Simulation summary

formula, symmetry, system, theory, remark, density of electronic states g(E) within roughly 0.4 eV on either side of the Fermi level [states/eV per atom]
La6Cu3Zn10In2Ga9, "P2, no. 3", far pair, PBEsol, "doubtful: the average over energy may be far from the value at the Fermi level itself, and can even change the other way", 0.400
MoIr3, P63/mmc, -, WC, -, 0.613